LAK on r²SCAN+rVV10 geometries gives 2H-MoSe2:P (P63/mmc, [P] = 3.2×10²⁰ cm⁻³, 1% of Se sites) (bulk layered crystal, periodic array of neutral dopants, at the undoped r2SCAN+rVV10 lattice, no spin-orbit coupling) (remark: not checked against measurements) a shift of the lowest minority-spin VBM-derived level upon doping of -0.378 eV, a spectral weight of the lowest-lying minority-spin level derived from the valence-band edge of 9 %, a shift due to doping of the second-lowest minority-spin level arising from the splitting of the valence band maximum (VBM) of 0.076 eV and a spectral weight of the 2nd-lowest sublevel of the split VB edge for minority spin of 90 %.
r²SCAN gives Br_S-doped wurtzite CdS (P63mc, 1.39% of S sites, 2.8×10²⁰ cm⁻³) (periodic array of neutral dopants, at the undoped r2SCAN+rVV10 lattice, no spin-orbit coupling) (remark: not checked against measurements) a dopant-induced energy shift of the lowest-lying state split from the valence-band edge of -0.249 eV, a share of the valence-band-edge spectral weight in the lowest split level of 8 %, a change in energy with doping of the next-to-lowest level arising from valence band edge splitting of 0.002 eV and a second-lowest-sublevel spectral weight of the split valence band edge E_v of 90 %.